Relaxed structures from a DFT study of C on Si's site near the interface of nitrided SiO2 on the polar faces of 4H-SiC

They can include metastable forms and reference structures, such as a clean host or a free molecule. Learned potentials proposed many of the starting structures, and made any amorphous part.

A periodic cell (C84H3N13O62Si121, charge +1, net moment 1 μB), relaxed in HSE06:
283
Lattice="11.0972 0 0 -0.4268 11.089 0 -0.4669 -0.38 26.8402" pbc="T T T"
C 7.976 0.712 0.551
C 3.272 7.301 0.721
C 0.19 7.956 0.705
C 2.016 2.063 0.75
C 10.118 2.956 0.817
C 6.33 6.529 0.787
C 1.199 5.072 0.907
N 8.359 8.798 0.915
N 5.384 9.575 0.887
N 10.529 10.981 0.924
N 4.992 1.383 0.953
N 7.084 3.619 1
N 4.183 4.29 1.015
N 2.43 10.254 0.982
N 9.237 5.84 1.051
Si 9.715 1.153 1.311
Si 5.013 7.864 1.305
Si 10.029 9.302 1.304
Si 7.082 10.02 1.257
Si 1.557 0.322 1.395
Si 6.67 1.911 1.362
Si 3.747 2.593 1.391
Si 0.751 3.34 1.448
Si 8.045 7.095 1.445
Si 1.972 8.559 1.365
Si 4.122 10.765 1.382
Si 8.764 4.148 1.451
Si 5.834 4.787 1.464
Si 2.936 5.524 1.452
Si -0.177 6.266 1.504
C 9.669 1.158 3.21
C 4.98 7.783 3.223
C 10.095 9.265 3.223
C 7.099 10.04 3.18
C 1.55 0.362 3.308
C 6.698 1.866 3.255
C 3.699 2.59 3.287
C 0.733 3.343 3.318
C 8.822 4.104 3.319
C 5.854 4.84 3.33
C 2.876 5.569 3.32
C 7.992 7.085 3.34
C 1.963 8.507 3.276
C 4.122 10.739 3.269
C -0.135 6.314 3.367
Si 8.801 10.518 3.816
Si 6.256 0.152 3.882
Si 3.266 0.865 3.912
Si 0.279 1.612 3.899
Si 8.393 2.368 3.894
Si 5.418 3.096 3.912
Si 2.445 3.831 3.927
Si 10.534 4.575 3.935
Si 7.558 5.348 3.942
Si 4.578 6.07 3.921
Si 1.589 6.786 3.929
Si 6.686 8.317 3.874
Si 3.691 9.015 3.877
Si 0.659 9.715 3.924
Si 9.708 7.601 3.958
C 8.671 10.631 5.672
C 6.242 0.151 5.784
C 3.243 0.841 5.803
C 0.283 1.609 5.789
C 8.395 2.379 5.787
C 5.424 3.1 5.799
C 2.443 3.83 5.809
C 10.54 4.592 5.814
C 7.586 5.371 5.819
C 4.582 6.066 5.806
C 1.599 6.778 5.818
C 6.685 8.297 5.782
C 3.681 9.01 5.785
C 9.782 7.755 5.911
C 0.515 9.631 5.896
Si 1.525 0.343 6.431
Si 9.676 1.141 6.398
Si 6.696 1.867 6.419
Si 3.713 2.588 6.419
Si 0.736 3.34 6.418
Si 8.829 4.102 6.417
Si 5.862 4.837 6.43
Si 2.89 5.547 6.428
Si -0.09 6.298 6.442
Si 4.985 7.781 6.429
Si 7.09 10.008 6.411
Si 4.119 10.73 6.424
Si 7.999 7.106 6.451
Si 2.012 8.473 6.459
C 10.416 8.968 6.579
C 10.165 9.213 8.069
C 1.598 0.358 8.285
C 9.694 1.088 8.263
C 6.71 1.856 8.304
C 3.738 2.594 8.291
C 0.741 3.327 8.291
C 8.833 4.079 8.282
C 5.856 4.816 8.312
C 2.887 5.553 8.3
C -0.123 6.291 8.296
C 7.986 7.03 8.318
C 4.999 7.771 8.312
C 2.022 8.498 8.332
C 7.138 9.989 8.29
C 4.147 10.719 8.313
Si 7.99 0.623 8.928
Si 5.003 1.359 8.942
Si 2.043 2.074 8.891
Si 10.1 2.825 8.867
Si 7.136 3.585 8.939
Si 1.179 5.076 8.9
Si 9.273 5.787 8.94
Si 6.274 6.537 8.949
Si 0.33 7.983 8.947
Si 8.433 8.754 8.876
Si 5.429 9.486 8.95
Si -0.526 10.96 8.873
Si 4.154 4.316 8.953
Si 3.306 7.262 8.97
Si 2.445 10.229 8.963
C 2.052 2.057 10.743
C 10.094 2.823 10.707
C 1.175 5.099 10.75
C -0.106 -0.127 10.787
C 7.994 0.627 10.815
C 4.999 1.358 10.829
C 7.146 3.59 10.825
C 9.281 5.789 10.827
C 6.284 6.538 10.834
C 0.282 8.013 10.837
C 8.444 8.777 10.778
C 5.425 9.474 10.839
C 4.155 4.319 10.854
C 3.289 7.259 10.863
C 2.434 10.219 10.859
Si 0.739 3.324 11.142
Si 9.717 1.126 11.414
Si 6.706 1.866 11.436
Si 8.874 4.051 11.436
Si 8.004 7.044 11.416
Si 7.135 9.992 11.432
Si 1.594 0.381 11.487
Si 3.712 2.591 11.463
Si 5.874 4.814 11.48
Si 2.854 5.529 11.497
Si -0.115 6.264 11.487
Si 4.996 7.743 11.496
Si 1.995 8.487 11.481
Si 10.126 9.272 11.463
Si 4.152 10.718 11.46
C 0.742 3.322 12.862
C 9.739 1.158 13.309
C 6.692 1.877 13.299
C 8.912 4.042 13.345
C 8.01 7.058 13.276
C 7.121 10 13.315
C 4.145 10.703 13.342
C 3.695 2.605 13.364
C 5.915 4.825 13.386
C 2.831 5.493 13.425
C -0.121 6.246 13.43
C 4.976 7.713 13.408
C 1.971 8.474 13.357
C 10.12 9.306 13.363
C 1.596 0.407 13.47
Si 6.264 0.154 13.934
Si 0.365 1.831 13.879
Si 8.417 2.347 13.909
Si 2.217 3.726 13.882
Si -0.366 4.373 13.892
Si 7.675 5.329 13.909
Si 9.685 7.579 13.946
Si 3.689 8.974 13.92
Si 8.81 10.546 13.928
Si 3.342 0.88 13.995
Si 5.431 3.121 13.988
Si 6.71 8.259 13.954
Si 4.561 5.952 14.054
Si 1.572 6.724 14.082
Si 0.724 9.735 14.056
C 0.738 3.287 15.174
H 6.73 8.259 15.433
O 8.406 2.178 15.544
O 7.971 5.462 15.516
O 3.484 8.933 15.537
O 3.649 0.962 15.614
O 8.555 10.732 15.558
N 6.308 0.408 15.673
N 5.383 3.099 15.744
O 4.558 5.665 15.688
N 9.511 7.782 15.653
N 0.739 9.424 15.794
N 1.634 6.792 15.854
Si 7.93 0.748 16.178
Si 5.063 1.461 16.285
H 0.72 3.257 16.261
Si 2.13 8.435 16.281
Si 8.998 6.326 16.421
Si 5.025 4.49 16.733
O 10.367 5.449 16.682
Si -0.615 8.781 16.686
Si 0.613 6.259 17.177
O 6.137 5.177 17.7
O 8.228 6.774 17.736
O 0.031 7.687 17.706
O 7.92 0.866 17.754
O 3.936 3.927 17.833
O 2.582 8.434 17.805
O 9.793 9.707 17.815
O 4.906 1.515 17.898
Si 6.886 6.351 18.517
O 1.152 5.662 18.606
Si 3.998 2.581 18.75
O 5.967 7.674 18.688
O 0.273 0.669 18.833
O 2.514 1.984 18.942
Si 10.016 10.479 19.214
Si 7.621 0.376 19.256
Si 2.462 8.86 19.344
O 6.024 10.339 19.295
O 2.061 10.423 19.361
Si 1.719 0.745 19.562
Si 5.532 8.841 19.726
O 8.994 -0.268 19.764
O 7.451 5.816 19.924
Si 0.684 6.38 20.029
O 3.943 8.779 19.966
O 7.415 1.719 20.124
O 10.147 6.208 20.13
O 1.427 7.841 20.075
O 4.603 2.785 20.225
O -0.377 9.833 20.563
Si 8.808 5.508 20.749
O 8.922 3.88 20.843
O 6.208 8.472 21.136
O 1.43 0.875 21.163
Si 7.911 2.702 21.321
O 1.198 5.68 21.404
Si 5.121 2.615 21.742
Si 0.21 10.698 21.827
O 6.541 3.383 21.874
O 5.433 1.078 22.168
O 8.563 6.098 22.226
O 7.616 10.417 22.16
O 8.63 1.84 22.492
Si 6.61 9.211 22.495
O 10.528 0.081 22.768
O 4.003 3.128 22.776
O 1.252 9.936 22.81
Si 8.97 0.339 22.995
Si 1.304 5.788 23.007
O 5.332 9.821 23.265
O 7.336 8.15 23.425
Si 5.283 0.242 23.542
O 1.849 4.377 23.542
Si 7.731 6.602 23.491
O 2.353 6.922 23.474
O 6.4 5.707 23.71
O -0.079 6.125 23.765
O 3.726 0.22 23.888
Si 3.195 3.671 24.052
Si 2.031 10.371 24.166
O 8.62 0.032 24.566
O 4.581 7.323 24.739
O 6.137 0.878 24.788
O 4.199 4.69 24.811
O 8.646 6.554 24.805
Si 2.985 7.535 24.815
Si 5.296 5.871 24.863
O 2.551 9.066 24.942
O 1.514 0.15 25.146
O 2.646 2.557 25.096
Si 10.127 6.065 25.109
O -0.049 2.183 25.244
O 8.272 2.379 25.368
Si 7.599 0.879 25.506
O 9.973 4.49 25.502
Si 1.426 1.667 25.699
Si 9.732 2.929 25.837
O 2.516 6.736 26.161
O -0.306 7.15 26.159
O 6.117 5.883 26.253
H 0.761 4.708 26.658

A periodic cell (C84H3N13O62Si121), relaxed in HSE06:
283
Lattice="11.0972 0 0 -0.4268 11.089 0 -0.4669 -0.38 26.8402" pbc="T T T"
C 7.993 0.697 0.574
C 2.031 2.058 0.748
C 3.287 7.295 0.725
C 0.203 7.942 0.702
C 10.129 2.934 0.837
C 6.338 6.518 0.785
C 1.209 5.062 0.907
N 8.373 8.784 0.92
N 5.412 9.567 0.914
N 10.547 10.969 0.927
N 5.008 1.376 0.959
N 7.096 3.607 1.004
N 4.194 4.284 1.012
N 2.451 10.248 0.982
N 9.246 5.823 1.05
Si 9.732 1.125 1.347
Si 5.027 7.856 1.322
Si 10.047 9.286 1.312
Si 7.112 10.006 1.296
Si 1.577 0.319 1.4
Si 6.684 1.9 1.379
Si 3.761 2.587 1.398
Si 8.05 7.078 1.446
Si 1.986 8.553 1.371
Si 4.143 10.758 1.4
Si 0.764 3.332 1.459
Si 8.775 4.133 1.466
Si 5.843 4.777 1.468
Si 2.945 5.518 1.458
Si -0.167 6.256 1.51
C 4.989 7.775 3.231
C 10.127 9.237 3.207
C 7.145 10.027 3.229
C 1.573 0.367 3.294
C 9.687 1.117 3.255
C 6.714 1.852 3.265
C 3.713 2.587 3.289
C 0.745 3.336 3.322
C 8.832 4.082 3.328
C 5.86 4.829 3.331
C 2.881 5.566 3.322
C 7.989 7.064 3.324
C 1.978 8.504 3.272
C 4.146 10.732 3.28
C -0.129 6.302 3.363
Si 6.287 0.136 3.902
Si 3.285 0.862 3.916
Si 0.3 1.607 3.913
Si 8.412 2.341 3.911
Si 5.431 3.086 3.918
Si 2.454 3.829 3.934
Si 10.544 4.569 3.946
Si 7.565 5.331 3.945
Si 4.583 6.063 3.928
Si 1.589 6.788 3.937
Si 6.696 8.298 3.89
Si 3.699 9.008 3.889
Si 0.68 9.727 3.927
Si 8.87 10.455 3.898
Si 9.698 7.581 3.959
C 6.309 0.123 5.796
C 3.275 0.845 5.803
C 0.302 1.622 5.797
C 8.428 2.316 5.798
C 5.439 3.088 5.803
C 2.449 3.834 5.812
C 10.542 4.605 5.818
C 7.586 5.341 5.819
C 4.581 6.062 5.809
C 1.59 6.789 5.818
C 6.678 8.281 5.789
C 3.671 9.01 5.789
C 8.986 10.335 5.842
C 9.735 7.744 5.874
C 0.522 9.681 5.857
Si 1.54 0.344 6.412
Si 9.717 1.062 6.409
Si 6.716 1.851 6.425
Si 3.722 2.589 6.419
Si 0.733 3.353 6.418
Si 8.842 4.075 6.414
Si 5.863 4.831 6.43
Si 2.878 5.562 6.426
Si -0.134 6.36 6.424
Si 8.002 7.093 6.432
Si 4.974 7.787 6.428
Si 1.951 8.517 6.438
C 10.115 9.256 6.42
Si 7.175 9.973 6.422
Si 4.15 10.72 6.421
C 10.116 9.26 8.091
C 1.585 0.366 8.28
C 9.69 1.105 8.275
C 6.707 1.861 8.31
C 3.733 2.602 8.292
C 0.736 3.341 8.294
C 8.828 4.086 8.281
C 5.85 4.822 8.313
C 2.879 5.562 8.298
C -0.134 6.31 8.288
C 7.978 7.045 8.312
C 4.987 7.778 8.313
C 2.004 8.512 8.323
C 7.125 9.994 8.304
C 4.142 10.726 8.313
Si -0.122 -0.125 8.88
Si 7.987 0.628 8.929
Si 4.998 1.365 8.938
Si 2.033 2.079 8.882
Si 10.094 2.837 8.862
Si 7.132 3.592 8.935
Si 4.145 4.327 8.947
Si 1.164 5.101 8.887
Si 9.267 5.805 8.926
Si 6.27 6.549 8.941
Si 0.275 8.038 8.897
Si 8.431 8.778 8.884
Si 5.421 9.493 8.944
Si 2.43 10.236 8.949
Si 3.284 7.279 8.956
C 2.044 2.068 10.74
C 10.085 2.834 10.707
C 1.165 5.112 10.744
C -0.113 -0.112 10.799
C 7.987 0.636 10.82
C 4.992 1.367 10.829
C 7.138 3.599 10.825
C 9.271 5.799 10.822
C 6.275 6.548 10.832
C 0.267 8.031 10.82
C 8.431 8.785 10.792
C 5.415 9.483 10.84
C 4.147 4.33 10.852
C 3.277 7.272 10.857
C 2.426 10.231 10.854
Si 0.732 3.337 11.133
Si 9.711 1.138 11.413
Si 6.699 1.874 11.432
Si 8.867 4.063 11.428
Si 7.995 7.054 11.412
Si 7.125 9.999 11.431
Si 1.586 0.392 11.48
Si 3.703 2.601 11.456
Si 5.865 4.824 11.472
Si 2.843 5.542 11.485
Si -0.124 6.284 11.467
Si 4.984 7.752 11.486
Si 1.977 8.498 11.465
Si 10.118 9.282 11.458
Si 4.141 10.726 11.453
C 0.735 3.332 12.855
C 9.73 1.17 13.313
C 6.684 1.886 13.299
C 8.904 4.052 13.344
C 8.001 7.066 13.278
C 7.112 10.009 13.319
C 4.136 10.712 13.34
C 3.687 2.615 13.362
C 5.906 4.834 13.385
C 2.823 5.503 13.421
C -0.13 6.258 13.423
C 4.967 7.721 13.405
C 1.961 8.485 13.352
C 10.111 9.315 13.366
C 1.589 0.418 13.472
Si 6.255 0.162 13.929
Si 0.358 1.842 13.874
Si 8.409 2.357 13.907
Si 2.21 3.737 13.874
Si -0.373 4.385 13.88
Si 7.667 5.337 13.905
Si 9.678 7.588 13.94
Si 3.679 8.982 13.911
Si 8.802 10.556 13.925
Si 3.333 0.89 13.99
Si 5.422 3.129 13.981
Si 4.551 5.961 14.048
Si 6.7 8.267 13.95
Si 0.716 9.745 14.049
Si 1.563 6.734 14.07
C 0.731 3.301 15.167
H 6.719 8.264 15.43
O 8.394 2.188 15.546
O 7.962 5.467 15.517
O 3.478 8.94 15.533
O 3.64 0.971 15.613
O 8.548 10.739 15.559
N 6.3 0.414 15.672
N 5.375 3.105 15.742
O 4.549 5.671 15.687
N 9.508 7.786 15.653
N 1.626 6.8 15.85
N 0.734 9.432 15.795
Si 7.922 0.756 16.173
Si 5.056 1.467 16.277
H 0.712 3.272 16.255
Si 2.124 8.441 16.272
Si 8.992 6.331 16.415
Si 5.018 4.495 16.727
O 10.36 5.453 16.687
Si -0.617 8.785 16.681
Si 0.608 6.266 17.169
O 6.131 5.179 17.698
O 8.225 6.777 17.736
O 0.027 7.693 17.707
O 7.915 0.867 17.753
O 3.937 3.931 17.839
O 2.579 8.439 17.8
O 9.791 9.709 17.816
O 4.903 1.516 17.893
Si 6.885 6.349 18.514
O 1.15 5.666 18.601
Si 4.001 2.581 18.748
O 5.967 7.671 18.695
O 0.274 0.672 18.833
O 2.515 1.989 18.947
Si 10.016 10.481 19.212
Si 7.622 0.376 19.253
Si 2.462 8.861 19.337
O 6.027 10.337 19.299
O 2.062 10.426 19.363
Si 1.72 0.748 19.563
Si 5.533 8.84 19.729
O 8.995 -0.264 19.764
O 7.451 5.807 19.919
Si 0.682 6.382 20.023
O 3.942 8.78 19.963
O 7.417 1.718 20.125
O 10.145 6.207 20.126
O 1.427 7.843 20.073
O 4.611 2.77 20.224
O -0.376 9.836 20.563
Si 8.807 5.504 20.747
O 8.925 3.876 20.845
O 6.206 8.47 21.141
O 1.428 0.879 21.163
Si 7.914 2.697 21.325
O 1.194 5.682 21.399
Si 5.127 2.605 21.744
Si 0.212 10.7 21.829
O 6.544 3.38 21.875
O 5.45 1.073 22.18
O 8.563 6.096 22.221
O 7.624 10.408 22.163
O 8.63 1.832 22.495
Si 6.617 9.203 22.501
O 10.53 0.079 22.77
O 4.001 3.116 22.767
O 1.259 9.939 22.805
Si 8.971 0.332 23.004
Si 1.296 5.778 23.005
O 5.342 9.816 23.272
O 7.345 8.14 23.426
O 1.851 4.366 23.524
Si 7.735 6.591 23.495
O 2.335 6.917 23.477
Si 5.296 0.236 23.556
O 6.403 5.696 23.704
O -0.09 6.096 23.762
O 3.736 0.216 23.887
Si 3.194 3.662 24.044
Si 2.038 10.368 24.167
O 8.623 0.015 24.57
O 4.581 7.316 24.7
O 6.149 0.862 24.804
O 4.198 4.684 24.793
O 8.649 6.535 24.806
Si 2.987 7.528 24.812
Si 5.294 5.866 24.855
O 2.559 9.06 24.933
O 1.521 0.145 25.142
O 2.646 2.548 25.084
Si 10.129 6.042 25.119
O -0.044 2.17 25.249
O 8.282 2.356 25.38
Si 7.611 0.857 25.533
O 9.972 4.468 25.507
Si 1.433 1.66 25.708
Si 9.739 2.908 25.86
O 6.106 5.883 26.244
O 2.541 6.73 26.16
O -0.293 7.131 26.152
H 0.774 4.695 26.658

A periodic cell (C84H3N13O62Si121, charge -1, net moment 1 μB), relaxed in HSE06:
283
Lattice="11.0972 0 0 -0.4268 11.089 0 -0.4669 -0.38 26.8402" pbc="T T T"
C 7.978 0.71 0.56
C 3.275 7.302 0.732
C 0.191 7.956 0.719
C 2.018 2.063 0.753
C 10.119 2.955 0.823
C 6.329 6.531 0.795
C 1.199 5.073 0.91
N 8.361 8.796 0.916
N 5.383 9.572 0.887
N 10.531 10.98 0.924
N 4.994 1.383 0.956
N 7.086 3.619 1
N 4.185 4.291 1.013
N 9.239 5.84 1.046
N 2.43 10.253 0.979
Si 9.72 1.147 1.338
Si 5.013 7.867 1.328
Si 10.03 9.301 1.339
Si 7.085 10.012 1.286
Si 1.556 0.32 1.412
Si 6.672 1.91 1.381
Si 3.751 2.593 1.406
Si 1.971 8.559 1.385
Si 4.123 10.762 1.4
Si 0.751 3.342 1.463
Si 8.766 4.15 1.469
Si 5.836 4.787 1.475
Si 2.935 5.524 1.464
Si -0.177 6.269 1.523
Si 8.046 7.096 1.459
C 9.672 1.157 3.216
C 4.981 7.783 3.231
C 10.095 9.267 3.231
C 7.103 10.038 3.185
C 1.553 0.365 3.304
C 6.701 1.865 3.264
C 3.701 2.591 3.292
C 0.734 3.343 3.322
C 8.823 4.103 3.326
C 5.855 4.84 3.334
C 2.876 5.569 3.324
C 7.989 7.083 3.335
C 1.965 8.508 3.281
C 4.123 10.739 3.276
C -0.136 6.313 3.372
Si 6.263 0.147 3.905
Si 3.262 0.863 3.921
Si 0.275 1.608 3.912
Si 8.399 2.362 3.917
Si 5.42 3.095 3.922
Si 2.443 3.832 3.938
Si 4.578 6.072 3.931
Si 1.586 6.79 3.944
Si 6.692 8.321 3.888
Si 3.691 9.014 3.895
Si 8.795 10.524 3.898
Si 10.537 4.576 3.952
Si 7.561 5.352 3.951
Si 9.701 7.608 3.987
Si 0.654 9.722 3.954
C 8.699 10.604 5.691
C 6.217 0.155 5.797
C 3.229 0.843 5.807
C 0.27 1.609 5.793
C 8.391 2.404 5.8
C 5.419 3.105 5.804
C 2.44 3.828 5.815
C 10.547 4.582 5.823
C 7.584 5.384 5.824
C 4.583 6.069 5.811
C 1.604 6.773 5.824
C 6.687 8.31 5.785
C 3.692 9.003 5.793
C 9.794 7.694 5.912
C 0.576 9.623 5.896
Si 1.502 0.324 6.412
Si 9.642 1.092 6.366
Si 6.698 1.866 6.413
Si 3.708 2.584 6.415
Si 0.724 3.328 6.414
Si 8.828 4.111 6.414
Si 5.866 4.843 6.426
Si 2.885 5.552 6.426
Si -0.109 6.316 6.436
Si 8.02 7.129 6.432
Si 4.997 7.794 6.423
Si 7.138 10.044 6.377
Si 4.11 10.73 6.42
Si 1.994 8.491 6.451
C 10.442 8.944 6.596
C 10.182 9.196 8.127
C 1.585 0.351 8.283
C 9.686 1.096 8.258
C 6.705 1.861 8.307
C 3.734 2.592 8.294
C 0.741 3.325 8.296
C 8.832 4.088 8.286
C 5.857 4.82 8.314
C 2.89 5.55 8.304
C -0.115 6.285 8.305
C 7.992 7.044 8.315
C 5.002 7.772 8.314
C 2.028 8.491 8.34
C 7.131 9.996 8.286
C 4.138 10.719 8.317
Si 7.991 0.622 8.912
Si 5.001 1.357 8.931
Si 2.034 2.063 8.878
Si 10.095 2.821 8.85
Si 7.138 3.587 8.928
Si 4.154 4.316 8.943
Si 1.176 5.078 8.891
Si 9.28 5.799 8.927
Si 6.285 6.547 8.936
Si 0.313 7.999 8.933
Si 8.45 8.779 8.86
Si 5.434 9.492 8.932
Si -0.551 10.943 8.856
Si 3.305 7.266 8.959
Si 2.433 10.221 8.95
C 2.052 2.053 10.741
C 10.093 2.823 10.704
C -0.108 -0.128 10.79
C 7.992 0.628 10.815
C 4.998 1.356 10.829
C 7.146 3.59 10.825
C 1.178 5.095 10.752
C 9.283 5.791 10.828
C 6.287 6.539 10.833
C 8.444 8.778 10.783
C 5.425 9.475 10.837
C 4.157 4.317 10.854
C 3.293 7.257 10.866
C 0.291 8.004 10.852
C 2.432 10.215 10.862
Si 0.739 3.321 11.13
Si 9.717 1.124 11.401
Si 6.707 1.864 11.424
Si 8.876 4.053 11.421
Si 8.008 7.048 11.405
Si 7.137 9.991 11.419
Si 4.149 10.715 11.447
Si 1.59 0.377 11.472
Si 3.711 2.588 11.45
Si 5.876 4.815 11.466
Si 2.856 5.529 11.485
Si -0.109 6.265 11.476
Si 4.999 7.744 11.482
Si 1.994 8.482 11.476
Si 10.131 9.267 11.45
C 0.743 3.318 12.855
C 9.738 1.158 13.308
C 6.692 1.876 13.296
C 8.913 4.041 13.342
C 8.012 7.057 13.277
C 7.121 10 13.314
C 4.144 10.701 13.341
C 3.696 2.603 13.362
C 5.916 4.825 13.384
C 2.833 5.491 13.427
C -0.12 6.241 13.436
C 4.979 7.713 13.408
C 1.976 8.473 13.366
C 10.121 9.304 13.367
C 1.596 0.406 13.472
Si 6.264 0.152 13.922
Si 0.365 1.828 13.871
Si 8.418 2.347 13.899
Si 2.217 3.724 13.873
Si -0.365 4.371 13.88
Si 7.677 5.328 13.9
Si 9.688 7.576 13.937
Si 6.712 8.259 13.946
Si 3.692 8.972 13.917
Si 8.812 10.546 13.919
Si 3.341 0.879 13.986
Si 5.431 3.12 13.974
Si 4.562 5.953 14.044
Si 0.725 9.735 14.048
Si 1.573 6.721 14.074
C 0.738 3.286 15.168
H 6.734 8.259 15.427
O 8.402 2.181 15.541
O 7.971 5.457 15.516
O 3.492 8.93 15.542
O 3.647 0.962 15.613
O 8.556 10.731 15.557
N 6.307 0.406 15.67
N 5.383 3.098 15.741
O 4.562 5.668 15.688
N 9.518 7.776 15.654
N 0.742 9.425 15.799
N 1.634 6.791 15.859
Si 7.929 0.749 16.164
Si 5.063 1.46 16.272
H 0.72 3.257 16.256
Si 2.132 8.435 16.27
Si 8.998 6.323 16.413
Si 5.025 4.488 16.72
O 10.364 5.446 16.701
Si -0.61 8.777 16.68
Si 0.612 6.262 17.175
O 7.922 0.866 17.746
O 6.133 5.172 17.703
O 8.226 6.772 17.732
O 0.03 7.688 17.714
O 3.938 3.927 17.832
O 2.578 8.441 17.803
O 9.793 9.7 17.815
O 4.906 1.512 17.891
Si 6.885 6.348 18.509
O 1.151 5.666 18.612
Si 4 2.579 18.74
O 5.967 7.672 18.687
O 0.275 0.667 18.824
O 2.514 1.986 18.938
Si 7.623 0.379 19.244
Si 10.015 10.478 19.207
Si 2.461 8.862 19.338
O 6.028 10.338 19.29
O 2.064 10.427 19.371
Si 1.718 0.748 19.558
Si 5.534 8.842 19.721
O 8.995 -0.261 19.758
O 7.447 5.818 19.92
Si 0.679 6.386 20.03
O 3.944 8.78 19.96
O 7.413 1.721 20.114
O 10.14 6.213 20.129
O 1.427 7.847 20.077
O 4.601 2.775 20.22
O -0.378 9.84 20.561
Si 8.802 5.51 20.749
O 8.917 3.881 20.836
O 6.208 8.476 21.132
O 1.418 0.888 21.156
Si 7.905 2.702 21.316
O 1.185 5.69 21.407
Si 5.116 2.613 21.74
Si 0.205 10.709 21.828
O 6.535 3.387 21.861
O 5.442 1.081 22.169
O 8.556 6.096 22.224
O 7.62 10.414 22.154
O 8.621 1.838 22.484
Si 6.612 9.211 22.495
O 10.52 0.089 22.763
O 3.994 3.126 22.765
O 1.253 9.95 22.802
Si 8.961 0.34 23.004
Si 1.29 5.792 23.015
O 5.335 9.825 23.258
O 7.338 8.145 23.416
Si 5.29 0.246 23.549
O 1.847 4.378 23.527
Si 7.731 6.597 23.5
O 2.332 6.931 23.476
O 6.4 5.702 23.709
O -0.093 6.117 23.769
O 3.729 0.226 23.873
Si 3.188 3.669 24.049
Si 2.032 10.381 24.166
O 8.608 0.023 24.564
O 4.577 7.322 24.688
O 6.144 0.878 24.787
O 4.197 4.69 24.791
O 8.647 6.556 24.805
Si 2.985 7.539 24.817
Si 5.29 5.875 24.862
O 2.559 9.073 24.924
O 1.513 0.159 25.132
O 2.639 2.553 25.082
Si 10.124 6.061 25.131
O -0.049 2.185 25.243
O 8.281 2.366 25.362
Si 7.603 0.871 25.535
O 9.964 4.482 25.489
Si 1.423 1.669 25.717
Si 9.732 2.923 25.857
O 6.099 5.901 26.249
O 2.537 6.743 26.16
O -0.303 7.148 26.162
H 0.763 4.708 26.661
